formula; space group; functional; result
C18H38Cl4CrO4Zn2; P-1; r2SCAN+rVV10; electron mass (at 2° from a) 31 m_e
C11H9Cl2N3O; P-1; r2SCAN+rVV10; "electron mass (at 7° from b) 2.6 m_e; electron mass (at 8° from a) 17 m_e"